{"formula": "(-111) twin boundary in monoclinic HfO2 with La substituted on a Hf site", "case": "substituting on the most compressed Hf site, charge -1, one solute atom per 1.32 nm²", "xc": "r²SCAN", "remark": "not checked against measurements; no finite-size charge correction; the two grains differ in potential", "E_seg vs. substitutional solute in bulk HfO2 (E_seg < 0: segregation favored) [eV]": 0.16}